{"compound": "Cr1 O6 W1", "space_group": "P4/mmm", "method": "WC", "remark": "doubtful", "largest atomic spin magnetic moment [Bohr magnetons]": 0.107}
{"compound": "Mg2CdZnO4", "space_group": "P3m1", "system": "+6.75% shear strain between [1-100] and [0001]", "method": "MACE-MPA-0 (machine-learned potential)", "remark": "without LO-TO splitting", "ω_max(Γ) [cm-1]": 567}